Simulation summary

HSE06 hybrid DFT predicts that a threefold-coordinated Si with two C and one N neighbours and an unpaired dangling bond, near the nitrided SiO2/4H-SiC(11-20) interface (0.6 Å into the 4H-SiC from interface 2, total charge 0, reaction: Si-H + H′2 → Si-H′ + HH′) (remark: one path at one site in one model; this method missed its lab check) has a barrier for the forward reaction of 2.10 eV, a backward barrier of 2.64 eV and an E_FS − E_IS of -0.53 eV.
HSE06 hybrid DFT predicts that a Si dangling bond (backed by two Si and one O) near the interface of SiO2 on Si(001) (1.2 Å into the Si from interface 1, total charge 0, reaction: Si• + H2 → Si-H + H) (remark: one path at one site in one model; the released atom ends up bonded, not free; this method missed its lab check) has a barrier for the forward reaction of 0.87 eV, a backward barrier of 1.27 eV and an E_FS − E_IS of -0.40 eV.
HSE06 hybrid DFT gives regular In–O bond near the interface between amorphous InGaZnO4 and amorphous Al2O3 on top of it (3.3 Å into the amorphous InGaZnO4 from interface 2, total charge 0, reaction: In-O + NH3 → In-NH2 + H-O) (remark: one path at one site in one model; not checked against measurements) a barrier for the forward reaction of 0.97 eV, a backward barrier of 0.51 eV and an E_FS − E_IS of 0.45 eV.
r2SCAN meta-GGA gives a Ge dangling bond (backed by three Si) near the interface of SiO2 on relaxed Si0.75Ge0.25(001) (0.5 Å into the Si0.75Ge0.25 from interface 2, total charge 0, reaction: Ge• + H2 → Ge-H + H) (remark: one path at one site in one model; the released atom ends up bonded, not free; the reactants have a lower arrangement; the same calculation in HSE06 missed its lab check) a barrier for the forward reaction of 0.18 eV and an E_FS − E_IS of -0.69 eV.